Calculated properties

r2SCAN run on aluminium nitride (AlN) (P6_3mc), Na replacing Al at an edge-type threading dislocation with an a-type Burgers vector, Burgers vector 1/3⟨11-20⟩, line along [0001], glide plane (1-100), core structure: 4 ring, one defect per 10.0 Å of line finished: distance from Na to its nearest atom (at the core, charge -2) = 2.35 Å, Löwdin charge of Na (at the core, charge -2) = 0.82 e, distance of its best site from the core's centre (charge -2) = 0.5 Å, excess Voronoi volume of its best site in the clean core (charge -2) = 8.5 %